Computed values

1. amorphous SiO₂ surface bearing 4.1 Si-CH₃ groups per square nanometer, etch step (*O)2Si(CH3)2 + HF(g) + HF(g) → (*O)SiF(CH3)2 + *OH + HF(g) (HF breaking the Si-O back bond, with a second HF as the proton's relay), at the Si that starts bonded to O at 1.64, O at 1.65, C at 1.84 and C at 1.85 Å, whose 1.65 Å bond breaks, 1.45 nm² cell: RPBE//r2SCAN+rVV10 (remark: not checked against measurements; a better way to the gas may need less; may include the release of crowding strain; one patch of a glass that a learned potential made; one site of one small amorphous model) desorption energy of the gas-phase product -0.13 eV
2. hydroxylated rutile SnO₂(110) with 4.7 terminal OH and 4.7 μ-OH per nm², reaction O-Sn(NMe2)3* + H2O → O-Sn(NMe2)2(OH)* + HNMe2 (co-reactant's ligand exchange; following O-H* + Sn(NMe2)4 → O-Sn(NMe2)3* + HNMe2; the grafted Sn is bonded to one O and one OH of the surface), 1.29 nm² cell: RPBE//r2SCAN+rVV10 (remark: not checked against measurements; includes a rearrangement after desorption; other bonds change too; sensitive to the slab's thickness) desorption energy of the gaseous product -1.66 eV
3. unmodified (101̄0) surface of B4-type (wurtzite) ZnO, etch step *OH + *OH → *O + H2O(g) (H2O forming from OH and a neighbouring OH; once the site has reacted with 2 HCl), 1.34 nm² cell: r2SCAN+rVV10 (remark: not checked against measurements; a better way to the gas may need less) product desorption energy 1.30 eV
4. hydrogen-covered germanium (001) 2×1 surface, reaction H* + H* → H2(g) (recombinative desorption; both atoms leave one Ge atom) with both atoms from the first of two neighbouring top atoms that aren't dimerised (GeH-H and SnH-H), 2.56 nm² cell: rev-vdW-DF2//r2SCAN+rVV10 (remark: not checked against measurements; includes a rearrangement after desorption) desorption energy of the gaseous product -0.25 eV
5. clean β-Si₃N₄(0001), etch step *NH2 + *NH → *N + NH3(g) (NH3 forming from NH2 and a neighbouring NH; once the site has reacted with 3 HF), 1.50 nm² cell: HSE06-D3(BJ)//r2SCAN+rVV10 (remark: not checked against measurements; the surface is metastable, as it has a lower form) product desorption energy 2.54 eV
6. aminated monoclinic HfO₂(001), with 3.8 bridging NH₂ and 3.8 bridging OH per nm², etch step *Hf + *NH2 + HI(g) → *Hf-I + NH3(g) (HI turning NH2 into NH3), 1.06 nm² cell: rev-vdW-DF2//r2SCAN+rVV10 (remark: not checked against measurements; a better way to the gas may need less; the surface is metastable, as it has a lower form) product desorption energy 1.03 eV
7. Si(111):F with one F per top Si, etch step (*Si)3Si• + Br2(g) → (*Si)3SiBr + Br(g) (the dangling bond taking Br from Br2), 1.15 nm² cell: HSE06-D3(BJ)//r2SCAN+rVV10 with a ωB97M-V cluster correction (remark: not checked against measurements) product desorption energy 0.07 eV
8. (101̄0) face of AlN with one F adsorbed on each topmost Al site and one H on each topmost N site, etch step *AlF + *N + HF(g) + H2O(g) → *AlF-F + *N-H + H2O(g) (HF splitting its H-F bond over AlF and N, with H2O as the proton's relay), 0.93 nm² cell: rev-vdW-DF2//r2SCAN+rVV10 (remark: not checked against measurements; a better way to the gas may need less) desorption energy of the gas-phase product 0.60 eV
9. hydroxylated MgO(111), with 13.1 bridging OH per nm², reaction O-H* + Hf(NMe2)4 → O-Hf(NMe2)3* + HNMe2 (first ligand exchange), 0.91 nm² cell: HSE06-D3(BJ)//r2SCAN+rVV10 (remark: not checked against measurements; includes a rearrangement after desorption) desorption energy of the gaseous product -0.08 eV